{"formula": "KSr2Ta3O9", "sg": "P-3m1", "xc": "r2SCAN, for the best-conducting or the mean polarisation", "lowest plasmon energy for the electric field along the most conductive direction or averaged over directions [eV]": 2.16}